Simulation summary

- MnP-type NiSi [Pnma]: r²SCAN EFG Vzz (Ni) -1.23 ×10²¹ V/m², EFG asymmetry parameter η at the Ni site 0.31, absolute value of eQV_zz/h at the nickel nucleus 4.81 MHz, highest pure quadrupole resonance frequency of nickel 2.44 MHz, EFG Vzz (Si) 2.04 ×10²¹ V/m², EFG asymmetry parameter η at the Si site 0.88
- HfRb3F7 [Cm]: r²SCAN ⟨V_Bader⟩(Rb) 26.3 Å3, ⟨V_Bader⟩(Hf) 9.7 Å3, ⟨V_Bader⟩(F) 16.4 Å3
- ZnAu2SrGe [Imm2]: r²SCAN crystallographic density Dx 9.57 g/cm3
- ZrMg6O8 [Fm-3m]: r²SCAN ⟨V_Bader⟩(Mg) 4.7 Å3, ⟨V_Bader⟩(Zr) 9.2 Å3, ⟨V_Bader⟩(O) 15.1 Å3
- Tl2HgSnBr4 [C2/m]: r²SCAN+rVV10 VB1–VB2 splitting 0.61 eV
- CuRhLa2 [P2_1/m]: r²SCAN bare intraband plasma frequency ħω_p 3.98 eV, minimum principal-axis bare plasma energy ħω_p,min 3.39 eV, quasi-static Q_LSPR (−ε1/ε2) at 633 nm 0.03, solar absorptance αs (opaque) 43 %, visible light transmittance of a 10 nm film 26 %, average interband dielectric loss factor ε″ over the 800–2500 nm band 26
- InAsO4 [Pnma]: r²SCAN ⟨V_Bader⟩(In) 11.9 Å3, ⟨V_Bader⟩(As) 7.7 Å3, ⟨V_Bader⟩(O) 15.2 Å3
- RuMgLi2O4 [P2/m]: r²SCAN density-of-states mass of conduction electrons 3.3 m_e, effective density of states for electrons at room temperature 1.5e+20 per cm³, energy difference from the first conduction band to the next with the same spin 0.24 eV, hole effective mass mp* 2.8 m_e, mh* (DOS) 6.5 m_e, VB effective density of states at room temperature 4.1e+20 per cm³
- TiO(SeO4) [C2/c]: r²SCAN effective mass of electrons 4.80 m_e
- Pt2Ba3Sb4 [C2/m]: r²SCAN+rVV10 bare intraband plasma frequency ħω_p 2.33 eV, minimum principal-axis bare plasma energy ħω_p,min 1.67 eV, lowest plasmon frequency 11.49 eV, solar absorptance αs (opaque) 54 %, visible light transmittance of a 10 nm film 36 %, energy width ΔE of the hyperbolic window 0.00 eV
- HfIrPdIn [F-43m]: r²SCAN N_5d(EF) of Hf in states/(eV·Hf atom) 0.55, N_5d(EF) of Ir in states/(eV·Ir atom) 0.66, N_4d(EF) of Pd in states/(eV·Pd atom) 0.34, N_5s(EF) of In in states/(eV·In atom) 0.044, N_5p(EF) of In in states/(eV·In atom) 0.45
- Co3(C4O4)2(OH)2 [C2/m]: r²SCAN distance to the convex hull 296 meV per atom, cohesive energy per atom 5.45 eV atom⁻¹, crystallographic density Dx 2.21 g/cm3
- AgCs3O2 [Pnnm]: r²SCAN+rVV10 density-of-states mass of conduction electrons 1.7 m_e, effective density of states for electrons at room temperature 5.7e+19 per cm³, E_CB2 − E_CB1 0.00 eV, hole effective mass mp* 2.6 m_e, mh* (DOS) 3.6 m_e, VB effective density of states at room temperature 1.7e+20 per cm³
- Ba17Sr12 [R3m]: r²SCAN theoretical bandgap 0.00 eV
- Th2CeN4 [Pbam]: r²SCAN distance to the convex hull 14 meV per atom, cohesive energy per atom 6.74 eV atom⁻¹, crystallographic density Dx 9.51 g/cm3, formation energy with SOC -1.745 eV atom⁻¹
- MnNaRbI4 [P2_1/m]: r²SCAN+U+rVV10 heat of formation -1.24 eV atom⁻¹